Formula & Space group & Case & Functional & Largest spin moment on one atom [μB] \\
\hline
calcite-type CoCO3 & - & +3% uniaxial strain along [0001], other dimensions held & DFT (PBEsol) & 2.507 \\
Hf3VS8 & P-3m1 & - & HSE03 & 1.125 \\